1. α-Al2O3 (space group R-3c), C on Al's site next to Ge on Al's site, charge -1, spin 1/2, about C3 symmetry, nucleus: O with 3 Al at 1.84 to 1.93 Å and 1 Ge at 1.89 Å, 1.89 Å from the atom with the most spin, mean of 3 alike: r2SCAN on HSE06 geometries (remark: this charge is never the stable one; in a test radical the isotropic part was over 25% off the all-electron value) ¹⁷O A_iso -83.1 MHz, ¹⁷O dipolar hyperfine coupling T (A∥ = a_iso + 2T) -17.1 MHz
2. monoclinic HfO2 (space group P21/c), C on O's site next to Mg on Hf's site, charge 0, spin 1, on the O site with 3 Hf at a mean 2.08 Å, about C1 symmetry, nucleus: O with 3 Hf at 2.13 to 2.18 Å and 1 Mg at 2.29 Å, 2.68 Å from the atom with the most spin: DD-PBE0 on HSE06 geometries (remark: the ground state is unsure) ¹⁷O A_iso -11.2 MHz, ¹⁷O dipolar hyperfine coupling T (A∥ = a_iso + 2T) -2.71 MHz, ¹⁷O nuclear quadrupole coupling e²Qq/h 0.96 MHz, spin-up minus spin-down electron count in the atom's Voronoi cell 0.042 electrons